DFT-r2SCAN predicts that NbNi15Al4 (space group #123) (remark: the magnetic order is undecided) has a largest atomic moment of 0.40 μB, a magnetisation of 0.14 T, a size of the spin polarisation at Fermi level of 64 % and a lead of parallel spins over the best other order of 0.0 meV per magnetic atom.
DFT-HSE06 gives γ-lithium metaborate a formation energy of -2.49 eV/atom. In experiments on LiBO2 (P21/c), the formation enthalpy is -243.4 kcal/mol (298 K, solution calorimetry).